DFT results

rhombohedral Be2(BO3)F in R-3c, No. 167 by r2SCAN => shear modulus 57 GPa, Young's modulus 149 GPa